Calculated properties

Compound, Space group, System, Theory, Remark, Result
m-hafnium dioxide, -, "pair made of Sr at the Hf position and interstitial Li, M_tot = 0 μ_B at q = +1, M_tot = 1 μ_B at q = 0", HISS, one charge is never the lowest (negative U); one vibration describes it poorly; from an extrapolated curve; such values missed their lab check, "Huang-Rhys parameter for charge state +1, from the relaxed geometry of charge state 0 49"
amorphous In-Zn oxide (In:Zn = 2:1), -, "O atom (bonded to 1 In and 3 Zn; 2.70 Å from the defect) at an O vacancy (charge 0; the missing O was bonded to 1 In and 2 Zn; nearest metals Zn at 1.7 Å, In at 1.8 Å, Zn at 2.4 Å, In at 3.5 Å and In at 3.5 Å)", HSE06 on r²SCAN geometries, "such values missed their lab check; a learned potential made the glass; includes a lasting rearrangement of the glass; the sign means little, as η is near 1", C_Q(¹⁷O) 4.13 MHz
the intermediate in the aqueous cleavage of the Ge-Ge bond of GeH2(GeH3)-GeH3 (a cluster model of germanium) by HF2⁻, -, "6 further explicit waters, etchant at 1 mol/L, direct path with no adduct; at this point: with the bond broken and a new group on the center", ωB97M-V/SMD//B3LYP-D4, -, Ge-Ge WBO (bond to leaving group) 0.10; charge of the central Ge in Knizia's intrinsic atomic orbital scheme 0.64 e; IAO charge q(Ge) of the leaving atom -0.28 e; Wiberg bond index (WBI) for the new Ge-F bond 0.46
"capacitor at V = 0 (film: wurtzite Zn₀.₆₇Mg₀.₃₃O (0001), both electrodes: CoAl (001) with Al termination)", -, "8 cation planes thick, ordered alloy with zigzag chains of the rarer cation, CsCl-type CoAl strained to fit the film, single domain, at the interface that the polarization points away from", r²SCAN+rVV10, not checked against measurements; an interface reacted, N_contacts/A for Mg(film)–Al(electrode) 8.6 per nm²; min. contact length (film Mg to electrode Al) 3.01 angstrom; mean contact distance between the film's magnesium and the electrode's aluminum atoms 3.08 angstrom
N₂O(ads) → NO(ads) + N(ads) on acetylacetonate-covered Ir(111) (3.1 ligands/nm²), -, "1.61 nm² cell, acac: acetylacetonate", optB88-vdW//rev-vdW-DF2, "the same calculation in rev-vdW-DF2 missed its lab check on clean surfaces' barriers; an adsorbed state may be short-lived; the layer has a lower arrangement that the search missed; the barrier may be far too high, as the path may not begin at the reactant's lowest pose; the search may have missed a lower arrangement of the layer", "E_TS − E_IS, with the adsorbed reactant as initial state 0.91 eV"
rhombohedral perovskite lanthanum aluminum oxide, -, Ta at the La position, DD-RSH-CAM, -, maximum stable charge state 2 e; lowest thermodynamically stable charge state -1 e
molybdenum hemicarbide, "Pbcn, #60", "cleavage fracture on (001) planes, ζ-Fe₂N type, a < c < b, in-plane cut sharing one layer's atoms between the two slabs, C/C terminations", DFT (r2SCAN), -, P-wave modulus perpendicular to the plane 512 GPa
Al₂SbAs, "P4̄m2, #115", "Ir at the Al position, ordered alloy", r²SCAN+rVV10, the spin is unsure, number of unpaired electrons in the +2 charge state 0.0; number of unpaired electrons in the +1 charge state 1; number of unpaired electrons in the 0 charge state 0.0; number of unpaired electrons in the -1 charge state 1; Ir local moment for q = +1 (PAW sphere) 0.33 μ_B; Ir local moment for q = -1 (PAW sphere) 0.42 μ_B
β-Si3N4(0001) with 6.0 OH and 6.0 NH per nm², -, "etch step (*N)2(*NH)Si(OH) + HF(g) + NH3(g) → (*N)2SiF(OH)···*NH2 + NH3(g) (HF adding across the Si-N back bond (to *NH), with NH3 as the proton's relay), 1.50 nm² cell", r²SCAN+rVV10, "a proton is already shared or passed in the adsorbed state; the saddle covers only a later part of the step; the surface is metastable, as it has a lower form", zero-point energy term ΔZPE in the reaction barrier from the adsorbed state 0.03 eV
zinc blende Al0.75Sc0.25N with Ca on 4.17% of the cation sites and Si on 4.17% of the cation sites, -, "stress-free, one quasi-random Al32Sc12Si2Ca2N48 cell", DFT (r2SCAN), not checked against measurements, "energy difference from the wurtzite phase, E − E_wurtzite 124.1 meV per formula unit"
the aqueous reaction SiHF3 + S(O)2(OH)(OOH) → H2SO4 + SiF3(OH), -, "undissociated molecules at 1 mol/L in pure water, no explicit solvent", DLPNO-CCSD(T)/CBS//B3LYP-D4 plus ωB97M-V/SMD solvation, checked against only a few measurements, Gibbs free energy of reaction at 25 °C -475.6 kJ/mol
molybdenum monophosphide, "P6̄m2, #187", "freestanding 0.84-nm-thick (101̄0)-oriented thin film, 6 atomic planes, asymmetric terminations, P-terminated upper surface with an ordered array of 9.7 O adatoms per nm², 300 K, current parallel to [12̄10]", DFT (r2SCAN), not checked against measurements, "ballistic conductance per unit width 5.57 G₀/nm; ballistic electrical conductance divided by cross-section area 0.513 ×10¹⁵ S/m²; specific ballistic conductance (G/A) divided by its bulk value 0.856; electrical conductivity normalized to the bulk value for the same constant relaxation time 0.573; G_bal/G_bal,clean along the same crystal direction 0.724"
Al(N(CH3)2)3 adsorbed on Al/Ni-terminated NiAl(110) precovered with 1.2 iPr-amd per nm², -, "1.64 nm² cell, iPr-amd: N,N'-diisopropylacetamidinate", r²SCAN+rVV10//rev-vdW-DF2, the same calculation in rev-vdW-DF2 missed its lab check on clean surfaces, "surface binding energy of the adsorbate, E_b (negative if bound) -1.87 eV; coverage-induced change in adsorption energy from the clean surface (positive if weaker) 0.89 eV"
the sublimation 1/2 Fe2(C9H20N3)2(hmds)2(s) → FeC15H38N4Si2(g) (C9H20N3 has SMILES CCN(CC)C(=[N-])N(CC)CC), -, "molecular crystal, space group P-1, 2 formula units per primitive cell", PBE0-D4//rev-vdW-DF2, "the same calculation in rev-vdW-DF2 missed its lab check on differences between like compounds; the crystal's bond lengths may be wrong, to judge by measurements", electronic sublimation energy (no vibrational corrections) 216.8 kJ/mol; approximate solid-to-gas enthalpy change at 298 K (static energy change − 2RT) 211.8 kJ/mol
clean Cu₂O(111) surface, -, "N atom (in C8H21N2Si; bonded to 2 C and Si, and to Cu of the surface) of reacted SiH2(NEt2)2 (split into C8H21N2Si (on Cu and O) and H (on Cu)), adsorbate coverage of 0.81 per nm²", HSE06 ΔSCF on r²SCAN+rVV10 geometries, "not checked against measurements; another termination may be more stable; the surface is metastable, as it has a lower form; includes a rearrangement of the slab; other products may be lower", N 1s CLS relative to N bonded to 2 C and one Si in free bis(diethylamino)silane 1.36 eV
reactant complex (RC) of the protolysis W(OH)₂Cl₄(g) + H₂O(g) → W(OH)₃Cl₃(g) + HCl(g), -, multiplicity: singlet, ωB97X-D3(BJ), -, W–Cl distance (bond broken in the reaction) 2.39 angstrom; Mayer bond order for the tungsten–chlorine bond that undergoes cleavage in the reaction 0.89; H–O distance (bond broken in the reaction) 0.97 angstrom; Mayer bond order for the hydrogen–oxygen bond that undergoes cleavage in the reaction 0.97; distance between the W and O atoms that become bonded in the reaction 3.79 angstrom; W-O MBO (bond formed on reaction) 0.03
"(OH + H)/AlN(101̄0) (one Al-OH bond per top Al, one N-H bond per top N)", -, "Cl atom (bonded to B; accepting an H bond from O; one of 3 alike) of intact adsorbed BCl3, adsorbate coverage of 1.08 per nm²", PBEsol ΔSCF on r²SCAN+rVV10 geometries, "its lab check passed, but had no case like this; the surface is metastable, as it has a lower form; a bond of the surface opens", BE(Cl 2p3/2) relative to E_vac of the surface prior to adsorption (single-line experimental calibration) 203.37 eV
insertion channel of the gas-phase SiF₂ + WOF₄ reaction leading to WO(SiF₃)F₃, -, -, transition-state theory with Eckart tunneling on CCSD(T)//ωB97X-D3(BJ), "the same calculation in ωB97M-V missed its lab check on rates; overstated, as the saddle lies below the reactants; may be far slower at low pressure; its basis overbinds saddles with such heavy atoms, so the barrier is probably too low", log₁₀ of the rate coefficient in cm³ molecule⁻¹ s⁻¹ at 100 °C in the high-pressure limit -14.0; log₁₀ of the rate coefficient in cm³ molecule⁻¹ s⁻¹ at 200 °C in the high-pressure limit -14.1; log₁₀ of the rate coefficient in cm³ molecule⁻¹ s⁻¹ at 300 °C in the high-pressure limit -14.1; log₁₀ of the rate coefficient in cm³ molecule⁻¹ s⁻¹ at 400 °C in the high-pressure limit -14.1
(111)-oriented polar orthorhombic Hf₀.₅Zr₀.₅O₂ (space group Pca2_1) between short-circuited (0001)-oriented ruthenium electrodes, -, "6 cation planes thick, ordered alloy, hcp Ru strained to fit the film, abrupt single-domain model, polarization counted from cubic fluorite, with Hf in place of all the outermost cations at its top interface", TASK on r²SCAN+rVV10 geometries, "not checked against measurements; such voltages were far off in lab checks, mostly with the wrong sign", "built-in voltage V_bi (top minus bottom electron barrier, D = 0) -0.08 V"
O₂ on an initially clean (110) surface of InAs, -, "non-dissociative adsorption, θ = 0.64 nm⁻²", RPBE-D3//r²SCAN+rVV10, the same calculation in r2SCAN+rVV10 missed its lab check; a bond of the surface opens, "adsorption energy, negative when adsorption is favourable -0.66 eV"
amorphous In-Ga oxide (In:Ga = 2:1), -, "O atom (bonded to 1 In and 2 Ga; 2.95 Å from the defect) at interstitial H (charge +1; as a hydroxyl; nearest metals Ga at 2.2 Å, Ga at 2.5 Å, In at 2.7 Å, In at 2.8 Å and Ga at 2.8 Å)", DFT (r2SCAN), such values missed their lab check; a learned potential made the glass, C_Q(¹⁷O) 6.25 MHz; asymmetry η_Q of the quadrupole coupling tensor 0.18
the aqueous oxidation of the Si-H bond of Si(OSiH3)3-H (a cluster model of silicon's native oxide) by Br2, -, "3 further explicit waters, etchant at 1 mol/L, one-step oxidation", PBE0-D3(BJ)/SMD//B3LYP-D4, this method missed its lab check, "free energy of the pre-reaction complex with respect to the isolated reactants at 25 °C 32.3 kJ/mol; Gibbs energy of the transition state relative to the separated reactants (Si-O forms, H-Br forms, Si-H breaks and Br-Br breaks, 25 °C) 59.6 kJ/mol; Gibbs energy ΔG of the post-reactive complex relative to the reactants at infinite separation (25 °C) -234.7 kJ/mol"
In–O bond breaking mediated by two HF in the In₂O₃ model compound In(OH)₂(H₂O)-OIn(OH)₂(H₂O) in water, -, "microsolvated by 3 additional H2O, c(preassociated etchant) = 1 mol/L, entering ligand first adds to the metal center", ωB97M-V/SMD//B3LYP-D4, "this method missed its lab check; the metal has fewer neighbors than in many solids, so may react far more easily than its film; the metal may hold too few waters; ωB97M-V's barriers on metals are below measured ones; forms with a further bridge, which can be much lower, were left out", contribution of the gas-phase electronic energy to Δ‡G at T = 25 °C 33.7 kJ/mol; continuum solvation component of the Gibbs free energy barrier at 25 °C 10.3 kJ/mol; ΔZPE term of the free-energy barrier ΔG‡ at 25 °C -3.1 kJ/mol; thermal enthalpy contribution to ΔG‡ at 25 °C -1.7 kJ/mol; −TΔS‡ at 25 °C 3.2 kJ/mol
zinc(II) oxide, -, "As at the O position, total spin moment of 1 μB in the +2 charge state and 2 μB in the +1 charge state, with a metastable structure in the +2 charge state", hybrid DFT (HSE06), one charge is never the lowest (negative U); a lower electronic state was found; such values missed their lab check, "relaxation energy in charge state +2, from the equilibrium geometry of charge state +1 0.53 eV; Huang-Rhys parameter for charge state +2, from the relaxed geometry of charge state +1 21; effective vibrational energy ħΩ of the charge +2 state along the +2/+1 configuration coordinate 18 meV; relaxation energy in charge state +1, from the equilibrium geometry of charge state +2 0.64 eV; Huang-Rhys parameter for charge state +1, from the relaxed geometry of charge state +2 23; effective vibrational energy ħΩ of the charge +1 state along the +2/+1 configuration coordinate 22 meV"
"one Se atom on free-standing monolayer h-BN, 21.8° tilt grain boundary (pentagons and heptagons, B–B bonds)", -, "the two faces of the relaxed defect are inequivalent, one labelled upper", rev-vdW-DF2 on r²SCAN+rVV10 geometries, barely checked against measurements, "binding energy at the most stable site (relative to the free atom, positive if bound) 2.58 eV; energy of the most stable site referenced to the pristine-sheet adatom -1.91 eV"
reaction HCOOH* → CHOH* + O* on Ru(0001) precovered with 1.3 COD per nm², -, "1.59 nm² cell, cod: 1,5-cyclooctadiene", r²SCAN+rVV10//rev-vdW-DF2, not checked against measurements; an adsorbed state may be short-lived, "surface reaction energy ΔE, each adsorbate in its own cell -0.60 eV"
amorphous InGaZnO₄ with 6.9 OH groups/nm², -, "Si atom (in Cl2Si; bonded to 2 Cl, and to 2 O of the surface) of the adsorbed product of the step O-H* + O-SiCl3* → (O)2SiCl2* + HCl (earlier: SiCl4 binds at O-H and loses Cl as HCl), adsorbate coverage of 0.86 per nm²", PBEsol ΔSCF on r²SCAN+rVV10 geometries, "not checked against measurements; one small patch, and a learned potential made the glass; the surface is metastable, as it has a lower form; the product may have lower forms", Si 2p3/2 core-level shift with respect to Si bound to 4 Cl atoms in gaseous SiCl₄ -2.81 eV
an As vacancy with added H near the interface of Al2O3 on cation-terminated In0.5Ga0.5As(001), -, "2.0 Å into the In0.5Ga0.5As from interface 1, the upper cation-terminated (001) face of In0.5Ga0.5As against Al2O3", hybrid DFT (HSE06), one site in one model, "net spin magnetic moment in charge state 0 0.00 μ_B; shortest bond distance from the H atom, to a neighbouring In, charge state 0 1.761 angstrom; intrinsic atomic orbital charge, H atom, q = 0 -0.16 e"
decomposition step of surface-bound cyclic CH₂CH₂CH₂CH₂CH₂CH to cyclic CH₂CH₂CH₂CH₂CHCH plus adsorbed H on Si/Ti-terminated Ti₅Si₃(0001), -, -, rev-vdW-DF2, not checked against measurements; the program warned about an electronic state, "surface reaction energy ΔE, each adsorbate in its own cell -0.72 eV"
Ru at the coincidence interface of Ir(111) with Al-terminated α-Al2O3(0001), -, "one solute atom per 0.77 nm², matched at 3:1 surface cells, rotated by 30°, Al2O3 strained by -1.1% and -1.1%", DFT (r2SCAN), "not checked against measurements; an idealized interface, with no sites tried inside the Al2O3; the cell's two interfaces act on each other across the thin layer", "ΔE_seg for the most stable segregation site, bulk Ir substitutional reference (negative = attractive) -0.11 eV"
O vacancy with added 2 F near the interface of HfO2/SiO2 on Si(001), -, "0.1 Å from the upper (001) face of Si, interface 1, into amorphous SiO₂", HISS, one site in one model; not checked against measurements, "energy of the passivation reaction with respect to free F₂ molecules, for a Fermi level at the center of the Si bandgap (negative values exothermic) -8.31 eV; passivation reaction energy (negative if exothermic) from 2 HF, releasing H2 (Fermi level at mid-gap of Si) -2.23 eV"
hydroxylated bixbyite In₂O₃(111) surface with 3.4 bridging OH groups per nm², -, "C atom (in CH4InO; bonded to 3 H and In) of the adsorbed product of the step O-InMe2* + H2O → O-InMe(OH)* + CH4 (earlier: InMe3 binds at O-H and loses Me as CH4), adsorbate coverage of 0.56 per nm²", r²SCAN ΔSCF on r²SCAN+rVV10 geometries, not checked against measurements; the product may have lower forms, C 1s XPS chemical shift vs. gas-phase In(CH3)3 (C bonded to 3 H and In) -0.63 eV; initial-state part of the C 1s shift relative to C bonded to 3 H and In in gaseous InMe3 0.29 eV; final-state (screening) part of the C 1s shift relative to C bonded to 3 H and In in gaseous InMe3 -0.92 eV